We ran r2SCAN on a Zn atom (bonded to 4 O; 3.60 Å from the defect) at an O vacancy (charge 0; the missing O was bonded to 1 In and 2 Ga; nearest metals Ga at 1.6 Å, Ga at 1.8 Å, In at 2.3 Å, Zn at 2.9 Å and Zn at 3.0 Å) in glassy InGaZnO4 (remark: such values missed their lab check; a learned potential made the glass) and found that its ⁶⁷Zn quadrupole coupling C_Q (eQV_zz/h) is 22.1 MHz and its ηQ is 0.67.